Q: What does HSE12 give for VCrC (space group P3m1) (using the HfCrC cell parameters)?
A: The calculated band gap is 0.00 eV.

Q: What does r2SCAN+D3(BJ)-ATM give for Ba₄SeS₂Te (space group Pmmm) (uniaxial [001] strain of +1.5%)?
A: The lowest zone-centre optic mode frequency (negative when imaginary) is 40.26 cm-1, the one-third of the trace of the high-frequency dielectric tensor is 4.758 and the static refractive index n(0) averaged over directions is 2.181.